{"formula": "Ga3SbSe2Br2", "sg": "Imm2, No. 44", "xc": "r²SCAN", "E_f [eV per atom]": -0.66}
{"formula": "ErGeNbO6", "sg": "P312, No. 149", "xc": "r²SCAN", "E_f [eV per atom]": -2.84}
{"formula": "Ge3As2S3", "sg": "Pmn21, No. 31", "xc": "r²SCAN+rVV10", "E_f [eV per atom]": -0.21}
{"formula": "cadmium hydroxide (Cd(OH)2)", "sg": "P21, No. 4", "xc": "rev-vdW-DF2", "E_f [eV per atom]": -1.08, "lab value": "Cd(OH)2 (P-3m1): formation enthalpy = -560.7 kJ/mol (298 K, precipitate)"}
{"formula": "alumina (Al2O3)", "sg": "P-3m1, No. 164", "xc": "r²SCAN+rVV10", "E_f [eV per atom]": -3.13, "lab value": "Al2O3 (corundum, R-3c): formation enthalpy = -1675.7 kJ/mol, or -3.4735 eV/atom (298 K, calorimetry)"}
{"formula": "Na2Cu2ZnTe3", "sg": "Imm2", "xc": "r²SCAN", "E_f [eV per atom]": -0.52}
{"formula": "YbMg2Sb2", "sg": "P-3m1, No. 164", "xc": "r²SCAN+rVV10", "E_f [eV per atom]": -0.84}
{"formula": "PtGeSe", "sg": "Pca21", "xc": "r²SCAN", "E_f [eV per atom]": -0.62}
{"formula": "LuMgF5", "sg": "P212121, No. 19", "xc": "r²SCAN", "E_f [eV per atom]": -4.07}
{"formula": "CsLiSO3·2H2O", "sg": "Cm", "xc": "r²SCAN", "E_f [eV per atom]": -1.48}
{"formula": "CrAsS", "sg": "Pmn21", "xc": "r²SCAN+rVV10", "E_f [eV per atom]": -0.60}
{"formula": "LiGaTiO4", "sg": "P4122, No. 91", "xc": "r²SCAN", "E_f [eV per atom]": -2.70}
{"formula": "NaYNi2P2", "sg": "P63/mmc, No. 194", "xc": "r²SCAN", "E_f [eV per atom]": -0.89}
{"formula": "MgRhAs", "sg": "F-43m", "xc": "r²SCAN", "E_f [eV per atom]": -0.47}
{"formula": "K2BiH", "sg": "Pnma, No. 62", "xc": "r²SCAN", "E_f [eV per atom]": -0.38}
{"formula": "Sr7Tl6Br2", "sg": "Cmmm, No. 65", "xc": "r²SCAN+rVV10", "E_f [eV per atom]": -0.86}